Compound	Space group	System	Method	Remark	Result
Sb2GaN3	Cm	on the lattice of In2GaN3	GGA-PBEsol	-	DOS near E_F (about ±0.4 eV) 0.229 states/eV per atom
Ti₃Ta₃Al₂C₄ (titanium tantalum aluminum carbide)	P3m1	-	r²SCAN	-	DOS near E_F (about ±0.4 eV) 0.342 states/eV per atom
WNb₂ReS₈ (tungsten niobium rhenium sulfide)	Pmm2	(001) biaxial strain, ε = -3%	rev-vdW-DF2	-	DOS near E_F (about ±0.4 eV) 0.281 states/eV per atom; strain energy per atom 16.66 meV/atom; avg. in-plane stress (+ = tension) -4.992 GPa
Lu₂Co₃Si₅ (lutetium cobalt silicide)	Ibam	-	r²SCAN	-	DOS near E_F (about ±0.4 eV) 0.430 states/eV per atom; spin polarization around the Fermi energy -0.38 %; highest spin magnetic moment among all atomic sites 0.533 μB
CoPtPdMn	Pmmm	-2.4% uniaxial strain along [010]	GGA-PBE	-	DOS near E_F (about ±0.4 eV) 1.024 states/eV per atom; highest spin magnetic moment among all atomic sites 3.532 μB; strain energy per atom 3.554 meV/atom; uniaxial stress (tension positive) -3.335 GPa
LiYZn₆P₅ (lithium yttrium zinc phosphide)	I4mm	external pressure of 0.5 GPa	PBE+D3(BJ)	-	DOS near E_F (about ±0.4 eV) 0.238 states/eV per atom
NbWV₂O₈ (niobium tungsten vanadium oxide)	P2/m	-1% uniaxial strain parallel to [100]	GGA-PBE	-	DOS near E_F (about ±0.4 eV) 0.502 states/eV per atom; spin polarization around the Fermi energy 69.78 %; highest spin magnetic moment among all atomic sites 1.645 μB; strain energy per atom 0.555 meV/atom; uniaxial stress (tension positive) -1.447 GPa
VNbO₄ (vanadium niobium oxide)	P4̄2₁m	antiferromagnetic order between adjacent (100) planes	rSCAN	doubtful	DOS near E_F (about ±0.4 eV) 0.453 states/eV per atom
Co₅Rh intermetallic	Pmm2	keeping the Ru₅Rh lattice	GGA-PBE	-	DOS near E_F (about ±0.4 eV) 1.298 states/eV per atom; spin polarization around the Fermi energy -61.95 %; highest spin magnetic moment among all atomic sites 1.957 μB
LaSn₂ intermetallic	Cmce	-	revTPSS	-	DOS near E_F (about ±0.4 eV) 0.653 states/eV per atom
Ru₆Rh₇Co intermetallic	P3m1	-	GGA-PBEsol	-	DOS near E_F (about ±0.4 eV) 1.205 states/eV per atom; spin polarization around the Fermi energy -0.76 %; highest spin magnetic moment among all atomic sites 1.537 μB
ZrTi₅N₆ (zirconium titanium nitride)	C2/m	(001) biaxial strain, ε = +2%	r²SCAN	-	DOS near E_F (about ±0.4 eV) 0.428 states/eV per atom; strain energy per atom 12.45 meV/atom; avg. in-plane stress (+ = tension) 10.09 GPa